DFT results

Ti5Mo intermetallic (P-1, no. 2) by r2SCAN -> interband ε2 at 0.5 eV 85, interband ε2 at 0.75 eV 60, interband ε2 at 1 eV 48, interband ε2 at 1.25 eV 38, interband ε2 at 1.5 eV 33, interband ε2 at 2 eV 23
Cu2C5NH4SCl (Pc, no. 7) by r2SCAN -> nearest-neighbour H–C distance 1.08 angstrom, nearest-neighbour N–C distance 1.34 angstrom, C–C nearest-neighbor distance 1.38 angstrom, nearest-neighbour C–S distance 1.77 angstrom, nearest-neighbour N–Cu distance 1.98 angstrom, nearest-neighbour Cu–S distance 2.18 angstrom
TiVCoAl (F-43m) by r2SCAN -> ΔEf -0.41 eV/atom
Ni2MnRhO6 (nickel manganese rhodium oxide) (R3, no. 146) by r2SCAN+U -> number of electrons in occupied 2p states per O atom 5.0, normalized first moment of the occupied O 2p projected density of states about EF -4.21 eV
AgAu4Sn intermetallic (C2/m, no. 12) by r2SCAN -> average volume per atom 18.4 Å^3/atom
HfTiSb (P4/nmm) by r2SCAN -> plasma frequency ωp 3.63 eV, vF,rms 4.15 ×10⁵ m/s, figure of merit ρ0λ 16.5 ×10⁻¹⁶ Ω m², lowest plasma frequency ωp 2.45 eV, Drude plasma energy (maximum over directions) 4.09 eV, ρ0λ along the best axis 13.3 ×10⁻¹⁶ Ω m²
Cs3Rb2NpS6 (C2/m) by r2SCAN+rVV10 -> number of electrons in occupied 5p states per Cs atom 5.9, barycentre of the filled part of the Cs 5p band referenced to the valence band edge Ev -8.04 eV, number of electrons in occupied 4p states per Rb atom 6.0, barycentre of the filled part of the Rb 4p band referenced to the valence band edge Ev -9.95 eV, number of electrons in occupied 6d states per Np atom 3.0, number of electrons in occupied 5f states per Np atom 3.9
ZnTiN2 (I-42d) by GW (G₀W₀@r2SCAN) -> computed Eg 2.90 eV
Sc2HfRu3Si3 (Amm2) by r2SCAN -> μ_0M_s 0.009 T, spin polarization at EF 5 %
CoRuAl2 intermetallic (P4/mmm, no. 123) by r2SCAN -> interband ε2 at 0.5 eV 46, interband ε2 at 0.75 eV 29, interband ε2 at 1 eV 26, interband ε2 at 1.25 eV 24, interband ε2 at 1.5 eV 16, interband ε2 at 2 eV 12
TlMn3I8 (thallium manganese iodide) (R-3m, no. 166) by HSE06 -> computed Eg 0.00 eV
GeLa2Te (R-3m, no. 166) by r2SCAN+rVV10 -> optical dielectric constant (real part, 633 nm) 6.1, imaginary part of the dielectric function at 633 nm 7.0